DFT results

[harmonic transition-state theory on r²SCAN+rVV10//rev-vdW-DF2] reaction Ru(Me-amd)2(CO)2* → Ru(CH3NC(CH3)NCH2)(Me-amd)(CO)2* + H* on Ru(0001) precovered with 23.9 B per nm², 1.59 nm² cell, Me-amd: N,N'-dimethylacetamidinate (remark: the same calculation in rev-vdW-DF2 missed its lab check on clean surfaces' barriers; the saddle has no imaginary mode on a rigid slab; the surface itself rearranges; the search may have missed a lower arrangement of the layer; may be too fast, as any rise to the separated fragments isn't counted): log10 of the reactive uptake coefficient per gas-surface collision at T = 300 °C = 0.0
[LDA on r²SCAN+rVV10 geometries] shorted FeCAP made of (001)-oriented Pca21 Hf0.5Zr0.5O2 and (100)-oriented, oxygen-terminated RuO2 electrodes, 8 cation planes thick, ordered alloy, rutile RuO2 strained to fit the film, abrupt single-domain model, polarization counted from cubic fluorite, with 1/2 N added for each outermost cation at its top interface (remark: not checked against measurements; sensitive to spin): difference in average electron barrier height of the two interfaces (polarization up minus down) = 0.73 eV
[harmonic transition-state theory on optB88-vdW//rev-vdW-DF2] the reaction AlH(CH3)2* → Al(CH3)2* + H* on Al-terminated RuAl(100) precovered with 6.5 CH3 per nm², 1.07 nm² cell (remark: the same calculation in rev-vdW-DF2 missed its lab check on clean surfaces' barriers; the layer rearranges into a higher form than its reference, and a lower one may exist; an adsorbed state may be short-lived; the barrier may be too high, as the path starts above the reactants' lowest state): log10 of the reverse rate coefficient in s⁻¹ per surface site at 300 °C, for unit coverages of the reacting species = 4.9
[PBEsol on HSE06 geometries] rutile SnO2 (P42/mnm), Y on Sn's site, charge 0, spin 1/2, about Cs symmetry, nucleus: Sn with 6 O at 2.06 to 2.08 Å, 4.74 Å from the atom with the most spin, mean of 2 alike (remark: the isotropic part lacks core polarization): Fermi contact term of the ¹¹⁹Sn hyperfine interaction = 27.8 MHz, ¹¹⁹Sn dipolar hyperfine coupling T (A∥ = a_iso + 2T) = -0.22 MHz
[r²SCAN-D4//ωB97X-D3(BJ)] gas-phase protolysis PtH2(CH3)Cp + H2 → PtH3Cp + CH4 (remark: the same calculation in ωB97M-V missed its lab check on transition metals' reaction enthalpies): heat of reaction ΔH at 298 K = -81.8 kJ/mol
[harmonic transition-state theory on RPBE//rev-vdW-DF2] SiHF2(ads) → SiF2(ads) + H(ads) on the Ir(100) surface (remark: the saddle is mainly another motion than the bond's breaking): log10 k_fwd (s⁻¹) at 200 °C = 12.2, log10 k_fwd (s⁻¹) at 300 °C = 12.2, log10 k_fwd (s⁻¹) at 400 °C = 12.2, log10 of the reverse rate coefficient in s⁻¹ per surface site at 300 °C, for unit coverages of the reacting species = 1.9
[HSE06] an O vacancy near the interface of amorphous La2O3 on amorphous HfO2, 5.8 Å into the amorphous La2O3 from interface 2, at a site bonded to 4 La (remark: one site in one model): total spin magnetization in charge state +2 = 0.00 μ_B, shortest distance between La atoms on opposite sides of the vacancy, charge state +2 = 3.97 Å
[r²SCAN molecular dynamics] a-HfO2, initially bare, after adding HCl at 5.0 nm⁻², recoil ejection of HfCl3 from the surface, HfCl3 (bridging ligands included) given a 11.77 eV kick normal to and out of the surface, 3 Hf-O and 2 Cl-Hf bonds to the surface, Hf lying 2.27 Å below the top atom, 1.19 nm² lateral cell, 0 K, one MD run, desorbing fragment = kicked atoms with retained ligands, minus any fragments that broke loose (remark: may be off, as the trajectory didn't conserve energy well; a learned potential made the glass): height of the departing fragment above its starting position at 19.3 fs = 0.53 Å, height of the departing fragment above its starting position at 40.3 fs = 1.02 Å, height of the departing fragment above its starting position at 66.97 fs = 1.52 Å, height of the departing fragment above its starting position at 98.47 fs = 2.00 Å, height of the departing fragment above its starting position at 137.47 fs = 2.51 Å, height of the departing fragment above its starting position at 183.97 fs = 3.01 Å